Computed values

## InAl$_3$As$_4$ (P-43m, no. 215), interstitial B atom (B$_\text{i}$), alloy with ordered site occupancies
HSE06 results
remark: a charge may not be stable; a lower state may be missing; this method missed its lab check
(+3/+1) transition level above the valence band: 0.08 eV
(+3/+1) transition level below the conduction band: 2.07 eV

## HfZrO$_4$ (HZO) (Pc, no. 7), substitutional Sr impurity at the Hf site complexed with a substitutional Ta impurity at the Hf site (Sr$_\text{Hf}$–Ta$_\text{Hf}$), atomically ordered alloy, global-minimum geometry for each charge state q
HSE06 results
remark: the spin is unsure; the pair may not be bound; its two charges lie on unlike sites or axes; not checked against measurements
(-2/-3) triple acceptor level above the valence band: 5.31 eV
pressure coefficient of ε(-2/-3) − E$_V$: 15 meV/GPa
pressure coefficient of E$_C$ − ε(-2/-3): -4 meV/GPa

## α-alumina (R-3c, no. 167), substitutional W impurity at the Al site (W$_\text{Al}$), total magnetic moment 1 μB for q = -2 and 0 μB for q = -3
HSE06 results
remark: one charge is never the lowest (negative U); a lower state was found
(-2/-3) triple acceptor level above the valence band: 7.50 eV
(-2/-3) triple acceptor level below the conduction band: 0.61 eV

## zinc-blende indium phosphide, substitutional Rh impurity at the In site (Rh$_\text{In}$), total magnetic moment 0 μB for q = +2 and 1 μB for q = +1
HISS results
remark: this method missed its lab check
(+2/+1) double donor level above the valence band: 0.13 eV
(+2/+1) double donor level below the conduction band: 1.60 eV

## MgZn$_3$Se$_4$ (P-43m, no. 215), interstitial Ta atom (Ta$_\text{i}$), alloy with ordered site occupancies
HSE06 results
remark: a lower state may be missing; spin-orbit coupling matters here, and is left out; less sure for a partly filled d or f shell; the host's gap may be too narrow; this method missed its lab check
(+3/+2) triple donor level above the valence band: 0.54 eV
(+3/+2) triple donor level below the conduction band: 2.10 eV
(+2/+1) double donor level above the valence band: 2.08 eV
(+2/+1) double donor level below the conduction band: 0.56 eV

## paratellurite (tellurium dioxide), substitutional Ir impurity at the Te site (Ir$_\text{Te}$)
HSE06 results
remark: spin-orbit coupling matters here, and is left out; less sure for a partly filled d or f shell; a charge may not be stable; the host's gap may be too narrow
(-1/-2) double acceptor level above the valence band: 2.68 eV
(-1/-2) double acceptor level below the conduction band: 1.52 eV
(-2/-3) triple acceptor level above the valence band: 2.72 eV
(-2/-3) triple acceptor level below the conduction band: 1.47 eV

## β-silicon nitride, substitutional Tc impurity at the Si site (Tc$_\text{Si}$), total magnetic moment 0 μB for q = -1 and 1 μB for q = -2
DD-r²SCAN results
(-1/-2) double acceptor level above the valence band: 5.23 eV
(-1/-2) double acceptor level below the conduction band: 1.72 eV

## cubic gallium arsenide, substitutional Au impurity at the Ga site (Au$_\text{Ga}$), total magnetic moment 2 μB for q = 0 and 1 μB for q = -1
HSE06 results
remark: the spin is unsure
(0/-1) acceptor level above the valence band: 0.41 eV
(0/-1) acceptor level below the conduction band: 0.94 eV
measured: GaAs (F-43m): defect level above the valence band 0.4 eV (for Au, acceptor, Hall effect)

## GaAlSb$_2$ (P-4m2, no. 115), interstitial K atom (K$_\text{i}$), alloy with ordered site occupancies
HSE06 + a hydrogenic model with r²SCAN's band mass results
remark: a lower state may be missing; spin-orbit coupling matters here, and is left out; this method missed its lab check
(+1/0) donor level above the valence band: 1.08 eV
(+1/0) donor level below the conduction band: 0.01 eV

## 2H-molybdenum ditelluride (P6$_3$/mmc, no. 194), substitutional Ag impurity at the Mo site (Ag$_\text{Mo}$)
r²SCAN+rVV10 with HSE06 band edges results
remark: less sure for a partly filled d or f shell; a charge may not be stable
(-1/-2) double acceptor level above the valence band: 1.04 eV
(-1/-2) double acceptor level below the conduction band: 0.15 eV

## Pd interstitial in hydrogenated amorphous silicon nitride (a-SiN:H, 20 at.% H), average of the lowest-energy sites of the cells
HSE06 on r²SCAN geometries results
remark: not checked against measurements; the glass is a bond-switching model; the guest binds to a flaw of the glass in some cells
(+2/+1) double donor level above the valence band: 1.22 eV
(+1/0) donor level above the valence band: 1.88 eV
(0/-1) acceptor level above the valence band: 3.60 eV

## hafnon (hafnium silicate), substitutional N impurity at the O site (N$_\text{O}$), total magnetic moment 1 μB for q = +4 and 2 μB for q = +3
DD-r²SCAN results
remark: it has rearranged away from the named sites; the same atoms are lower as another defect; one charge is never the lowest (negative U); the spin is unsure
(+4/+3) transition level above the valence band: 3.44 eV
(+4/+3) transition level below the conduction band: 5.14 eV

## added Ni atom in a-La$_2$Hf$_2$O$_7$, average of the lowest-energy sites of the cells
DD-PBE0 on r²SCAN geometries results
remark: not checked against measurements; a learned potential made the glass
(+3/+2) triple donor level above the valence band: 1.32 eV
(+2/+1) double donor level above the valence band: 3.02 eV
(+1/0) donor level above the valence band: 4.04 eV

## alpha-AlF3 (R-3c), vanadium (V, which isn't a vacancy) on Al's site
r²SCAN with HSE06 band edges results
remark: less sure for a partly filled d or f shell; an unsure finite-size correction; the carriers may be the host's own; a charge may not be stable; the host's gap may be too narrow; this method missed its lab check
(+2/+1) double donor level above the valence band: 1.62 eV
(+2/+1) double donor level below the conduction band: 8.90 eV

## galena (lead sulfide), substitutional Al impurity at the Pb site (Al$_\text{Pb}$)
DD-RSH-CAM + a hydrogenic model with r²SCAN's band mass results
remark: spin-orbit coupling matters here, and is left out; this method missed its lab check
(+1/0) donor level above the valence band: 0.59 eV
(+1/0) donor level below the conduction band: 0.00 eV

## Al$_8$SbAs$_7$ (F-43m, no. 216), substitutional H impurity at the Sb site (H$_\text{Sb}$), alloy with ordered site occupancies
DD-RSH-CAM results
remark: a charge may not be stable
(0/-2) transition level above the valence band: 1.71 eV
(0/-2) transition level below the conduction band: 0.07 eV

## interstitial Mo in a bond-switching model of normal-density amorphous SiO$_2$, average of the lowest-energy sites of the cells
DD-PBE0 on r²SCAN geometries results
remark: not checked against measurements; the glass is a bond-switching model
(+3/+2) triple donor level above the valence band: 2.34 eV
(+2/+1) double donor level above the valence band: 5.08 eV
(+1/0) donor level above the valence band: 6.77 eV

## wurtzite GaN (P63mc), S on N's site next to Sn on Ga's site, net spin 0 μB at charge +2 and 1 μB at charge +1, in a metastable form at charge +2
DD-r²SCAN results
remark: the pair isn't bound at some charges
(+2/+1) double donor level above the valence band: 3.20 eV
(+2/+1) double donor level below the conduction band: 0.50 eV

## rhombohedral bismuth selenide, interstitial Pt atom (Pt$_\text{i}$)
HSE06 results
remark: a lower state may be missing; spin-orbit coupling matters here, and is left out; less sure for a partly filled d or f shell; this method missed its lab check
(+2/0) transition level above the valence band: 0.44 eV
(+2/0) transition level below the conduction band: 0.40 eV

## rock-salt magnesium oxide, substitutional Re impurity at the Mg site (Re$_\text{Mg}$), total magnetic moment 2 μB for q = +1 and 1 μB for q = 0
HISS results
remark: this method missed its lab check
(+1/0) donor level above the valence band: 5.31 eV
(+1/0) donor level below the conduction band: 2.50 eV

## Ga$_7$AlAs$_8$ (F-43m, no. 216), substitutional Fe impurity at the Al site (Fe$_\text{Al}$), alloy with ordered site occupancies
r²SCAN with HSE06 band edges results
remark: spin-orbit coupling matters here, and is left out; less sure for a partly filled d or f shell; this method missed its lab check
(0/-1) acceptor level above the valence band: 0.73 eV
(0/-1) acceptor level below the conduction band: 0.76 eV

## rhombohedral Sb2Te3 (R-3m), B on Te's site, on the 6c site with 3 Sb neighbours at a mean 3.00 Å
HSE06 + a hydrogenic model with r²SCAN's band mass results
remark: an unsure finite-size correction; spin-orbit coupling matters here, and is left out; this method missed its lab check
(0/-1) acceptor level above the valence band: 0.00 eV
(0/-1) acceptor level below the conduction band: 0.47 eV

## tetragonal PbTiO3 (P4mm), Ce on Pb's site
G₀W₀@r²SCAN + r²SCAN relaxation energies results
remark: less sure for a partly filled d or f shell; the host's gap is unsure; a doubtful quasiparticle; not converged with the cell's size; not checked against measurements
(+2/+1) double donor level above the valence band: 1.26 eV

## added Ag atom in a-TiO$_2$, average of the lowest-energy sites of the cells
DD-PBE0 on r²SCAN geometries results
remark: not checked against measurements; a learned potential made the glass; charge or spin leaves the guest in some cells
(+2/+1) double donor level above the valence band: 1.31 eV